Calculated properties

monoclinic HfO₂ in P2₁/c, O vacancy defect (Vac(O)), charge -1, spin 1/2, on the O site with 4 Hf at a mean 2.20 Å, about C1 symmetry, nucleus: O with 3 Hf at 2.04 to 2.12 Å, 5.14 Å from the atom with the most spin
functional: r2SCAN on HSE06 geometries
remark: in a test radical the isotropic part was over 25% off the all-electron value
isotropic hyperfine parameter a for ¹⁷O: -7.74 MHz
b(¹⁷O) in A∥ = a + 2b: -0.69 MHz

alpha-quartz SiO₂, Ge–N complex (Ge(Si)–N(O)), charge +1, spin 1, about C1 symmetry, nucleus: O with 2 Si at 1.58 to 1.64 Å, 2.67 Å from the atom with the most spin
functional: HSE06
isotropic hyperfine parameter a for ¹⁷O: -0.53 MHz
b(¹⁷O) in A∥ = a + 2b: -2.57 MHz
¹⁷O quadrupole coupling constant: -5.27 MHz
asymmetry parameter η: 0.24
∫(ρ↑ − ρ↓) dV over the atom's Voronoi cell: 0.029 electrons
p contribution to the site's PAW-sphere spin magnetisation: 0.026 electrons

corundum (Al₂O₃), Fe interstitial defect (Feᵢ), charge 0, spin 1, about S6 symmetry, nucleus: O with 4 Al at 1.86 to 1.98 Å, 4.65 Å from the atom with the most spin, mean of 6 alike
functional: r2SCAN on HSE06 geometries
remark: in a test radical the isotropic part was over 25% off the all-electron value
isotropic hyperfine parameter a for ¹⁷O: -1.16 MHz
b(¹⁷O) in A∥ = a + 2b: -0.17 MHz

B4 ZnO, substitutional Ni impurity at the Zn site (Ni(Zn)), charge +1, spin 3/2, about C3v symmetry, nucleus: O with 4 Zn at 1.96 to 2.00 Å, 3.22 Å from the atom with the most spin
functional: r2SCAN on HSE06 geometries
remark: in a test radical the isotropic part was over 25% off the all-electron value
isotropic hyperfine parameter a for ¹⁷O: 0.85 MHz
b(¹⁷O) in A∥ = a + 2b: -0.12 MHz